formula	symmetry	case	functional	remark	result
Hf2NiSi2	Immm	-	r2SCAN+rVV10	-	E_form -0.9 eV/atom
GaAlSc2N4	C2/m, #12	+2.4% biaxial strain in the (001) plane, other dimensions held	DFT-PBEsol	-	total energy per atom referenced to zero strain 17.85 meV atom⁻¹; average in-plane normal stress (+ tensile, − compressive) 11.20 GPa
CoIrBaB2	I-4m2, #119	-	r2SCAN+rVV10	-	theoretical band gap Eg 0.0 eV
CuZr2Sc2	I4/mmm, #139	-	MACE-MPA-0 (machine-learned potential)	-	G_VRH 35.26 GPa; Young's modulus (Voigt–Reuss–Hill average) 90.04 GPa; elastic tensor component C11 125.9 GPa; elastic tensor component C12 30.26 GPa; elastic tensor component C13 50.53 GPa; elastic tensor component C33 91.98 GPa
Al4In2P3As3	P3m1, #156	-2% biaxial strain in the (0001) plane	PET-OMAD-S (machine-learned potential)	-	total energy per atom referenced to zero strain 8.547 meV atom⁻¹; average in-plane normal stress (+ tensile, − compressive) -3.026 GPa
Sc2InO	R-3m	-	DFT-PBEsol	-	lowest ω_opt(Γ) (< 0 if imaginary) 101.6 cm⁻¹; phonon-limited in-plane resistivity ρab at 300 K 10.38 μΩ cm; c-axis ρe-ph at 300 K 56.87 μΩ cm; EPC constant λ 0.191; mean free path le of conduction electrons at 300 K 15.24 nm
CdMg3STe3	R3m, #160	-	r2SCAN+D3(BJ)-ATM	-	volume 31 Å³ per atom
Pb4MgSe2Te3	R3m, #160	-	HISS	-	average electron effective mass 0.57 m_e
SnCdAg2S4	I-42m, #121	on the lattice of Ag2ZnSnS4	sX-LDA	-	theoretical direct gap Eg,dir 1.201 eV
Al3Sc3P2O6	C2/m, #12	-	r2SCAN+D3(BJ)-ATM	-	harmonic mean of the directional hole effective masses 0.559 m_e; maximum zone-centre phonon frequency ω_max of the modelled cell 650.2 cm⁻¹
Ga6ScY2	P6/mmm, #191	-	DFT-PBEsol	-	DOS within ~0.2 eV of EF 0.522 states/eV per atom; G_VRH 46.50 GPa; Young's modulus (Voigt–Reuss–Hill average) 115.5 GPa; elastic tensor component C11 189.0 GPa; elastic tensor component C12 50.86 GPa; elastic tensor component C13 61.48 GPa
TaCa2CsO5	Immm, #71	-	DFT-PBEsol	-	lowest ω_opt(Γ) (< 0 if imaginary) 84.90 cm⁻¹; average ε∞ 4.279; polarization-averaged long-wavelength refractive index 2.068
NiRbAsF6	P3, #143	-	DFT (LDA)	-	highest spin magnetic moment among all atomic sites 1.645 Bohr magnetons
In2PSb	Cm, #8	-	HISS	-	average electron effective mass 0.06 m_e
Cu3Pt	Pm-3m, #221	-	DFT-r2SCAN	without LO-TO splitting	highest phonon wavenumber at q = 0 (without LO–TO splitting) 237 cm⁻¹
Au4Cu	I4/mmm	-	DFT-r2SCAN	-	lowest ω_opt(Γ) (< 0 if imaginary) 42.46 cm⁻¹
arsenopyrite-type iridium dinitride	-	-1.2% biaxial strain in the (010) plane	r2SCAN+D3(BJ)-ATM	-	total energy per atom referenced to zero strain 8.043 meV atom⁻¹; average in-plane normal stress (+ tensile, − compressive) -12.08 GPa
TiSn2S3Se3	P3m1, #156	at 1 GPa	r2SCAN+rVV10	without LO-TO splitting	highest phonon wavenumber at q = 0 (without LO–TO splitting) 350 cm⁻¹
ZnCd3Se4	Amm2, #38	-	optB86b-vdW	-	theoretical direct gap Eg,dir 0.497 eV
GaAg2Ce	Fm-3m, #225	-	SevenNet-0 (machine-learned potential)	-	G_VRH 8.00 GPa; Young's modulus (Voigt–Reuss–Hill average) 23.19 GPa; elastic tensor component C11 76.93 GPa; elastic tensor component C12 76.31 GPa; elastic tensor component C44 25.17 GPa; Poisson's ratio (Voigt–Reuss–Hill average) 0.450
Cu2GaBS4	I-4	-	DFT-HSE06	without LO-TO splitting	highest phonon wavenumber at q = 0 (without LO–TO splitting) 637 cm⁻¹
ZnPtHfMg	F-43m, #216	at 10 GPa	DFT-r2SCAN	-	lowest ω_opt(Γ) (< 0 if imaginary) 114.5 cm⁻¹
PNS	I212121, #24	-	DFT (LDA)	without LO-TO splitting	highest phonon wavenumber at q = 0 (without LO–TO splitting) 1117 cm⁻¹
AuCuLu10	I4/mmm, #139	+1.2% uniaxial strain along [001]	PET-OMAD-S (machine-learned potential)	without LO-TO splitting	highest phonon wavenumber at q = 0 (without LO–TO splitting) 112 cm⁻¹